Simulation summary

At the r2SCAN level, substitutional N on an O site near the amorphous Al₂O₃/amorphous InGaZnO₄ interface (2.7 Å into the amorphous InGaZnO4 from interface 2) (remark: one site in one model; the glass itself may hold the carrier; includes a wider rearrangement of the stack; the same calculation in HSE06 missed its lab check) shows a (+2/-1) charge transition level above the VBM of amorphous InGaZnO₄ of 1.09 eV.